1. Pmmn RuB2(001)/F-43m CdSe(110) stack: r2SCAN+rVV10 minimum atom–atom distance between film and substrate 2.40 Å, interface dipole Δ -1.21 eV
2. Pm-3m Ti3InN(100)/P-4m2 HgCdTe2(001) [zincblende (100)] stack: r2SCAN+rVV10 minimum atom–atom distance between film and substrate 2.67 Å, interface dipole Δ -0.70 eV